Computed values

1. bilayer of MoSiGeN4 (N-Ge-N-Mo-N-Si-N from the bottom) on WSi2N4 midway between AbBcBbA BaAcAaB and AbBcBbA CbBaBbC stacking, atomic planes listed from the bottom, A/B/C for anions, layers strained to share one in-plane unit cell: HSE06-D3(BJ) on r2SCAN+rVV10 geometries (remark: not checked against measurements; sensitive to the layer spacing, which this method didn't relax) energy relative to AbBcBbA BaAcAaB stacking 47.27 meV per unit cell
2. bare Si(001)-2×1, band of the Si-B stretch of BH2 bonded to Si and Sn (one mode per cell) at the reacting site after the step BH3(g) → BH2* + H* (at the two atoms of one dimer (bare Si and bare Sn)), cell area 2.4 nm²: r2SCAN+rVV10 (remark: not checked against measurements; the product may have lower forms) infrared intensity (per cell, field normal to the surface) 0.5 km/mol
3. HZO (P$\bar{1}$, No. 2), Sc atom occupying a Zr lattice site, alloy with an ordered atomic arrangement: DD-RSH-CAM (remark: a further charge may be stable; this method missed its lab check) highest stable charge 2 e, lowest stable charge -1 e
4. alpha-quartz germanium dioxide (P3$_1$21, No. 152), Y–P complex ($\mathrm{Y_{Ge}}$–$\mathrm{P_{Ge}}$), charge 0, C1 symmetry, local vibrational mode: the 4th highest of 9, mainly a stretch of O-P: DFT-r2SCAN (remark: may lie within the host's longitudinal optical band) share of the mode's kinetic energy (on an O 1.56 Å from the defect's P, the higher in share of 2 such) 0.62, share of the mode's kinetic energy (on the defect's P) 0.14, share of the mode's kinetic energy (on an O 1.56 Å from the defect's P, the lower in share of 2 such) 0.06, share of the mode's kinetic energy (on an O 1.49 Å from the defect's P) 0.03, share of the mode's kinetic energy (on an O 1.54 Å from the defect's P) 0.03